First-principles data

| crystal | symmetry | case | method | remark | result |
|---|---|---|---|---|---|
| zinc-blende AlP | - | point defect Al(P), in the growth limit that most favours this defect | r²SCAN with HSE06 band edges | further charges may be stable | formation energy with Fermi level at valence band top (charge +4) 0.94 eV; formation energy with Fermi level at valence band top (charge +3) 1.40 eV; formation energy with Fermi level at valence band top (charge +2) 1.89 eV; formation energy with Fermi level at valence band top (charge +1) 2.27 eV; formation energy with Fermi level at valence band top (charge 0) 3.49 eV; formation energy with Fermi level at valence band top (charge -1) 4.99 eV |
| B1 Bi1 O3 | P2_1/c, #14 | point defect F(O), 4e site, x = 0.17, y = 0.62, z = 0.47, in the growth limit that most favours the defect | r²SCAN with HSE06 band edges | further charges may be stable | formation energy with Fermi level at valence band top (charge +1) -1.01 eV; formation energy with Fermi level at valence band top (charge 0) 2.22 eV; formation energy with Fermi level at valence band top (charge -1) 5.34 eV |
| Cs1 Pr1 S2 | R-3m, #166 | point defect V(S), in the growth limit that most favours this defect | r²SCAN+rVV10 with HSE06 band edges | further charges may be stable | formation energy with Fermi level at valence band top (charge +2) -3.56 eV; formation energy with Fermi level at valence band top (charge +1) -1.58 eV |
| Sc11Nb3O24 | P1 | N on O's site, site 1a at 0.59 0.66 0.62, in the growth that favours it most | r²SCAN with HSE06 band edges | - | formation energy with Fermi level at valence band top (charge +3) -2.64 eV; formation energy with Fermi level at valence band top (charge +2) -1.34 eV; formation energy with Fermi level at valence band top (charge 0) 2.68 eV; formation energy with Fermi level at valence band top (charge -1) 4.27 eV |
| In6 O12 Te1 | R-3, #148 | point defect C(O), 18f site at (0.03, 0.18, 0.88), most favorable growth conditions for the defect | r²SCAN with HSE06 band edges | further charges may be stable | formation energy with Fermi level at valence band top (charge +4) -5.65 eV; formation energy with Fermi level at valence band top (charge 0) 5.42 eV |
| tetragonal scheelite BiVO4 | I41/a | Bi vacancy, in the growth that favours it most | r²SCAN with HSE06 band edges | further charges may be stable | formation energy with Fermi level at valence band top (charge +1) 4.63 eV; formation energy with Fermi level at valence band top (charge -1) 5.69 eV; formation energy with Fermi level at valence band top (charge -3) 6.71 eV |
| Ba1 F6 Ge1 | R-3m, #166 | point defect Ga(Ge), in the growth limit that most favours this defect | r²SCAN with HSE06 band edges | further charges may be stable | formation energy with Fermi level at valence band top (charge 0) 0.75 eV; formation energy with Fermi level at valence band top (charge -1) 3.45 eV |
| Ga1 Se2 | P1, #1 | point defect Cl(Se), 1a site (0.5, 0.89, 0.24), most favorable growth conditions for the defect | r²SCAN+rVV10 with HSE06 band edges | - | formation energy with Fermi level at valence band top (charge +1) 0.34 eV; formation energy with Fermi level at valence band top (charge 0) 1.38 eV; formation energy with Fermi level at valence band top (charge -1) 1.95 eV |